With DFT (PBE), we obtain for MnCoPtNi5 [Pmmm, No. 47] (-1% biaxial strain in the (001) plane) a density of states within about 0.2 eV of the Fermi energy of 1.257 states/eV per atom, a spin polarisation near the Fermi level of -45.69 %, a largest atomic spin magnetic moment of 3.300 μB, a total energy per atom referenced to zero strain of 2.620 meV atom⁻¹ and an average in-plane normal stress (+ tensile, − compressive) of -3.565 GPa.